First-principles data

Calculations on Ta_Si in c-Si (charge -1, spin 1, about Td symmetry, nucleus: Ta with 4 Si at 2.49 Å, part of the defect and with the most spin) with DD-PBE0 on HSE06 geometries (remark: transition-metal guests' couplings missed their lab check; much of the isotropic part may be the PAW potential's error; the PAW potential made test molecules' isotropic parts too large; the orbital term is left out, and may be large; the isotropic part lacks core polarization) yield a ¹⁸¹Ta isotropic hyperfine constant a of -111 MHz.

With DD-PBE0 on HSE06 geometries, we obtain for interstitial Ta in β-Si3N4 (P63/m) (charge +1, spin 1, about S6 symmetry, nucleus: Ta with 6 N at 2.40 to 2.41 Å, part of the defect and with the most spin) (remark: transition-metal guests' couplings missed their lab check; much of the isotropic part may be the PAW potential's error; the PAW potential made test molecules' isotropic parts too large; the orbital term is left out, and may be large; the isotropic part lacks core polarization) a ¹⁸¹Ta isotropic hyperfine constant a of 560 MHz.

With PBEsol on HSE06 geometries, we obtain for interstitial Ta in monoclinic HfO2 (P21/c) (charge -2, spin 1/2, about C1 symmetry, nucleus: Ta with 5 O at 2.12 to 2.22 Å and 3 Hf at 2.56 to 2.84 Å, part of the defect and with the most spin) (remark: transition-metal guests' couplings missed their lab check; this charge is never the stable one; much of the isotropic part may be the PAW potential's error; the PAW potential made test molecules' isotropic parts too large; the orbital term is left out, and may be large; the isotropic part lacks core polarization) a ¹⁸¹Ta isotropic hyperfine constant a of 215 MHz.